First-principles data

When Hg2SnSe4 (space group C2) is calculated with DFT-HSE06, the calculated E_gap is 1.00 eV.